Simulation summary

## amorphous In-Ga-Zn-O (In:Ga:Zn = 2:1:1), O atom (bonded to 1 Ga and 2 Zn; 3.04 Å from the defect) at an O vacancy holding two H (charge +2; as one H on metal and a hydroxyl; the missing O was bonded to 2 Ga and 1 Zn; nearest metals Ga at 1.8 Å, Ga at 1.9 Å, Zn at 2.1 Å, Ga at 2.5 Å and Ga at 3.7 Å)
DFT-r2SCAN results
remark: such values missed their lab check; a learned potential made the glass
quadrupole coupling C_Q of ¹⁷O: 5.43 MHz
field-gradient asymmetry η: 0.43

## amorphous In-Ga-Zn-O (In:Ga:Zn = 3:2:1), O atom (bonded to 2 In, 1 Ga and 1 Zn; to 1 In, 1 Ga and 1 Zn without the defect; 3.91 Å from the defect) at an O vacancy (charge 0; the missing O was bonded to 2 In and 2 Ga; nearest metals In at 1.9 Å, Ga at 2.2 Å, In at 2.3 Å, Ga at 2.4 Å and In at 2.9 Å)
LAK on r2SCAN geometries results
remark: such values missed their lab check; a learned potential made the glass; the sign means little, as η is near 1
quadrupole coupling C_Q of ¹⁷O: -2.40 MHz

## amorphous InGaZnO4, O atom (bonded to 1 In, 1 Ga and 2 Zn; 3.22 Å from the defect) at an O vacancy holding one H (charge +1; as H on metal; the missing O was bonded to 1 In, 1 Ga and 1 Zn; nearest metals Ga at 1.7 Å, Zn at 2.1 Å, In at 2.3 Å, Zn at 2.8 Å and Zn at 3.0 Å)
DFT-r2SCAN results
remark: such values missed their lab check; a learned potential made the glass
quadrupole coupling C_Q of ¹⁷O: 1.79 MHz
field-gradient asymmetry η: 0.34

## amorphous indium gallium oxide with an atomic In:Ga ratio of 1:5, O atom (bonded to 1 In and 2 Ga; 2.70 Å from the defect) at interstitial H (charge -1; as H on metal; nearest metals Ga at 1.7 Å, Ga at 1.8 Å, Ga at 2.3 Å, Ga at 2.8 Å and In at 3.3 Å)
LAK on r2SCAN geometries results
remark: such values missed their lab check; a learned potential made the glass; usually not the lowest form at this charge
quadrupole coupling C_Q of ¹⁷O: 4.83 MHz

## amorphous indium zinc oxide with an atomic In:Zn ratio of 1:1, O atom (bonded to 2 In and 2 Zn; 2.65 Å from the defect) at interstitial H (charge -1; as a hydroxyl; nearest metals In at 2.6 Å, Zn at 2.6 Å, In at 2.6 Å, Zn at 2.7 Å and In at 2.9 Å)
LAK on r2SCAN geometries results
remark: such values missed their lab check; a learned potential made the glass; it may ionize in a larger cell; metals trap two of the electrons, and in HSE06 such forms are almost never as stable as charge +1
quadrupole coupling C_Q of ¹⁷O: 2.34 MHz

## amorphous In-Ga-Zn oxide (In:Ga:Zn = 1:1:4), O atom (bonded to 1 In, 1 Ga and 1 Zn at 1.88 to 2.06 Å), defect-free, quenched sample 1
r2SCAN with semicore states results
remark: such values missed their lab check; a learned potential made the glass
quadrupole coupling C_Q of ¹⁷O: 4.99 MHz

## amorphous In-Ga-Zn-O (In:Ga:Zn = 3:1:2), O atom (bonded to 3 In and 1 Zn; 1.91 Å from the defect) at interstitial H (charge -1; as a hydroxyl; nearest metals In at 2.3 Å, In at 2.4 Å, In at 2.4 Å, In at 2.8 Å and In at 2.9 Å)
HSE06 on r2SCAN geometries results
remark: such values missed their lab check; a learned potential made the glass; it may ionize in a larger cell; metals trap two of the electrons, and in HSE06 such forms are almost never as stable as charge +1
quadrupole coupling C_Q of ¹⁷O: 3.26 MHz

## amorphous In-Zn oxide (In:Zn = 1:2), O atom (bonded to 4 Zn; 2.65 Å from the defect) at an O vacancy holding one H (charge -1; as H on metal; the missing O was bonded to 1 In and 3 Zn; nearest metals In at 1.9 Å, Zn at 1.9 Å, Zn at 2.3 Å, Zn at 2.4 Å and Zn at 3.6 Å)
LAK on r2SCAN geometries results
remark: such values missed their lab check; a learned potential made the glass; it may ionize in a larger cell; metals trap two of the electrons, and in HSE06 such forms are almost never as stable as charge +1
quadrupole coupling C_Q of ¹⁷O: -2.40 MHz

## amorphous In-Ga-Zn oxide (In:Ga:Zn = 1:3:2), O atom (bonded to 2 Ga and 1 Zn at 1.82 to 2.11 Å), defect-free, quenched sample 2
r2SCAN with semicore states results
remark: such values missed their lab check; a learned potential made the glass
quadrupole coupling C_Q of ¹⁷O: 5.94 MHz

## amorphous gallium zinc oxide with an atomic Ga:Zn ratio of 1:5, O atom (neighbours Zn at 1.86 Å (which has 4 O), Zn at 1.90 Å (4 O), Zn at 1.93 Å (4 O); 2.78 Å from the defect) at an O vacancy holding one H (charge -1; as H on metal; the missing O was bonded to 4 Zn; nearest metals Zn at 1.8 Å, Zn at 1.8 Å, Zn at 2.2 Å, Zn at 2.7 Å and Zn at 3.3 Å)
DFT-r2SCAN results
remark: such values missed their lab check; a learned potential made the glass; metals trap two of the electrons, and in HSE06 such forms are almost never as stable as charge +1
quadrupole coupling C_Q of ¹⁷O: 4.04 MHz
field-gradient asymmetry η: 0.46

## amorphous In-Zn oxide (In:Zn = 1:3), O atom (bonded to 1 In and 3 Zn; 3.24 Å from the defect) at interstitial H (charge +1; as a hydroxyl; nearest metals Zn at 2.4 Å, Zn at 2.5 Å, Zn at 2.5 Å, Zn at 2.5 Å and In at 2.6 Å)
DFT-r2SCAN results
remark: such values missed their lab check; a learned potential made the glass
quadrupole coupling C_Q of ¹⁷O: -3.10 MHz
field-gradient asymmetry η: 0.81

## amorphous In-Ga-Zn-O (In:Ga:Zn = 4:2:3), O atom (bonded to 1 In, 1 Ga and 1 Zn; 3.34 Å from the defect) (the lower in coupling of 2 such) at an O vacancy holding one H (charge -1; as H on metal; the missing O was bonded to 2 In and 2 Zn; nearest metals In at 2.1 Å, Zn at 2.2 Å, Zn at 2.3 Å, In at 2.4 Å and In at 2.8 Å)
DFT-r2SCAN results
remark: such values missed their lab check; a learned potential made the glass; it may ionize in a larger cell; metals trap two of the electrons, and in HSE06 such forms are almost never as stable as charge +1
quadrupole coupling C_Q of ¹⁷O: 4.15 MHz
field-gradient asymmetry η: 0.30

## amorphous In-Ga-Zn oxide (In:Ga:Zn = 5:1:3), O atom (bonded to 2 In and 2 Zn; 3.77 Å from the defect) at an O vacancy holding one H (charge +1; as H on metal; the missing O was bonded to 1 Ga and 2 Zn; nearest metals Ga at 1.8 Å, Zn at 2.0 Å, Zn at 2.3 Å, Zn at 2.9 Å and Zn at 3.2 Å)
DFT-r2SCAN results
remark: such values missed their lab check; a learned potential made the glass
quadrupole coupling C_Q of ¹⁷O: 0.92 MHz
field-gradient asymmetry η: 0.10

## amorphous In-Ga-Zn-O (In:Ga:Zn = 1:1:2), O atom (bonded to 1 Ga and 2 Zn; 3.46 Å from the defect) at interstitial H (charge +1; as a hydroxyl; nearest metals Zn at 2.3 Å, Ga at 2.4 Å, Ga at 2.7 Å, Zn at 2.9 Å and Zn at 3.1 Å)
HSE06 on r2SCAN geometries results
remark: such values missed their lab check; a learned potential made the glass; includes a lasting rearrangement of the glass; the sign means little, as η is near 1
quadrupole coupling C_Q of ¹⁷O: -3.35 MHz

## amorphous indium zinc oxide with an atomic In:Zn ratio of 1:5, O atom (bonded to 1 In and 3 Zn at 1.94 to 2.21 Å), melt-quench model no. 1, without defects
LAK on r2SCAN geometries results
remark: such values missed their lab check; a learned potential made the glass
quadrupole coupling C_Q of ¹⁷O: -2.28 MHz

## amorphous gallium zinc oxide with an atomic Ga:Zn ratio of 1:2, O atom (bonded to 1 Ga and 3 Zn; to 2 Ga and 1 Zn without the defect; 2.66 Å from the defect) at an O vacancy (charge +2; the missing O was bonded to 2 Ga and 2 Zn; nearest metals Zn at 1.6 Å, Zn at 2.1 Å, Ga at 2.4 Å, Ga at 2.9 Å and Zn at 3.1 Å)
HSE06 on r2SCAN geometries results
remark: such values missed their lab check; a learned potential made the glass; includes a lasting rearrangement of the glass
quadrupole coupling C_Q of ¹⁷O: 2.64 MHz

## amorphous In2O3, O atom (bonded to 4 In at 2.12 to 2.30 Å), defect-free, quenched sample 3
DFT-r2SCAN results
remark: such values missed their lab check; a learned potential made the glass
quadrupole coupling C_Q of ¹⁷O: -1.76 MHz
field-gradient asymmetry η: 0.89

## amorphous In-Ga-Zn-O (In:Ga:Zn = 2:2:1), O atom (bonded to 2 In and 1 Ga; to 3 In and 1 Ga without the defect; 3.66 Å from the defect) at interstitial H (charge +1; as a hydroxyl; nearest metals In at 2.3 Å, Ga at 2.6 Å, In at 2.6 Å, In at 2.7 Å and Ga at 2.9 Å)
DFT-r2SCAN results
remark: such values missed their lab check; a learned potential made the glass
quadrupole coupling C_Q of ¹⁷O: 3.68 MHz
field-gradient asymmetry η: 0.43

## amorphous In-Ga-Zn-O (In:Ga:Zn = 4:1:1), O atom (bonded to 2 In and 1 Zn; 3.72 Å from the defect) at an O vacancy holding two H (charge +2; as one H on metal and a hydroxyl; the missing O was bonded to 3 In and 1 Zn; nearest metals Zn at 1.9 Å, In at 2.1 Å, In at 2.2 Å, In at 2.4 Å and In at 3.6 Å)
DFT-r2SCAN results
remark: such values missed their lab check; a learned potential made the glass
quadrupole coupling C_Q of ¹⁷O: 4.40 MHz
field-gradient asymmetry η: 0.27

## amorphous indium zinc oxide with an atomic In:Zn ratio of 2:1, O atom (bonded to 4 In at 2.09 to 2.31 Å), melt-quench model no. 1, without defects
DFT-r2SCAN results
remark: such values missed their lab check; a learned potential made the glass; the sign means little, as η is near 1
quadrupole coupling C_Q of ¹⁷O: 2.88 MHz
field-gradient asymmetry η: 0.92

## amorphous In-Ga-Zn-O (In:Ga:Zn = 1:3:6), O atom (neighbours Ga at 1.93 Å (which has 4 O), Zn at 1.96 Å (3 O), Zn at 1.97 Å (4 O), In at 2.25 Å (6 O); 2.26 Å from the defect) at an O vacancy (charge 0; the missing O was bonded to 2 In, 1 Ga and 1 Zn; nearest metals Zn at 1.8 Å, In at 1.8 Å, Ga at 2.3 Å, In at 2.6 Å and Zn at 3.3 Å)
HSE06 on r2SCAN geometries results
remark: such values missed their lab check; a learned potential made the glass; it may ionize in a larger cell; the sign means little, as η is near 1
quadrupole coupling C_Q of ¹⁷O: -1.77 MHz
field-gradient asymmetry η: 0.94

## amorphous In-Ga-Zn-O (In:Ga:Zn = 1:2:1), O atom (bonded to 3 Ga; 3.35 Å from the defect) at interstitial H (charge -1; as a hydroxyl; nearest metals Zn at 2.3 Å, Ga at 2.4 Å, Zn at 2.9 Å, In at 2.9 Å and Ga at 3.0 Å)
LAK on r2SCAN geometries results
remark: such values missed their lab check; a learned potential made the glass; metals trap two of the electrons, and in HSE06 such forms are almost never as stable as charge +1; includes a lasting rearrangement of the glass
quadrupole coupling C_Q of ¹⁷O: 4.75 MHz

## amorphous Ga2O3, O atom (bonded to 3 Ga; 3.18 Å from the defect) at an O vacancy holding one H (charge +1; as H on metal; the missing O was bonded to 3 Ga; nearest metals Ga at 1.7 Å, Ga at 2.5 Å, Ga at 2.6 Å, Ga at 3.6 Å and Ga at 3.6 Å)
DFT-r2SCAN results
remark: such values missed their lab check; a learned potential made the glass; includes a lasting rearrangement of the glass; the sign means little, as η is near 1
quadrupole coupling C_Q of ¹⁷O: 3.64 MHz
field-gradient asymmetry η: 0.95

## amorphous gallium zinc oxide with an atomic Ga:Zn ratio of 1:1, O atom (bonded to 3 Zn; 3.20 Å from the defect) at an O vacancy holding one H (charge -1; as H on metal; the missing O was bonded to 2 Ga and 2 Zn; nearest metals Ga at 1.5 Å, Ga at 1.6 Å, Zn at 1.9 Å, Zn at 2.4 Å and Zn at 2.9 Å)
LAK on r2SCAN geometries results
remark: such values missed their lab check; a learned potential made the glass; metals trap two of the electrons, and in HSE06 such forms are almost never as stable as charge +1
quadrupole coupling C_Q of ¹⁷O: 3.81 MHz

## amorphous In-Ga-Zn-O (In:Ga:Zn = 5:1:6), O atom (bonded to 2 In and 2 Zn; 2.83 Å from the defect) at interstitial H (charge -1; as a hydroxyl; nearest metals Zn at 2.4 Å, Zn at 2.5 Å, In at 2.6 Å, In at 2.6 Å and In at 3.1 Å)
LAK on r2SCAN geometries results
remark: such values missed their lab check; a learned potential made the glass; it may ionize in a larger cell; metals trap two of the electrons, and in HSE06 such forms are almost never as stable as charge +1; includes a lasting rearrangement of the glass
quadrupole coupling C_Q of ¹⁷O: -3.48 MHz

## amorphous In-Ga oxide (In:Ga = 3:1), O atom (bonded to 2 In and 1 Ga at 1.89 to 2.11 Å), defect-free, quenched sample 4
r2SCAN with semicore states results
remark: such values missed their lab check; a learned potential made the glass
quadrupole coupling C_Q of ¹⁷O: 4.84 MHz

## amorphous Ga-Zn oxide (Ga:Zn = 2:1), O atom (bonded to 2 Ga and 1 Zn; 3.80 Å from the defect) at an O vacancy (charge 0; the missing O was bonded to 1 Ga and 2 Zn; nearest metals Zn at 1.3 Å, Ga at 1.8 Å, Zn at 2.8 Å, Ga at 3.0 Å and Zn at 3.1 Å)
LAK on r2SCAN geometries results
remark: such values missed their lab check; a learned potential made the glass; includes a lasting rearrangement of the glass
quadrupole coupling C_Q of ¹⁷O: 4.37 MHz

## amorphous indium gallium oxide with an atomic In:Ga ratio of 1:1, O atom (bonded to 2 In and 1 Ga; 2.55 Å from the defect) at an O vacancy holding one H (charge +1; as H on metal; the missing O was bonded to 3 In and 1 Ga; nearest metals Ga at 1.9 Å, In at 2.2 Å, In at 2.5 Å, In at 2.8 Å and In at 3.2 Å)
DFT-r2SCAN results
remark: such values missed their lab check; a learned potential made the glass
quadrupole coupling C_Q of ¹⁷O: 5.16 MHz
field-gradient asymmetry η: 0.02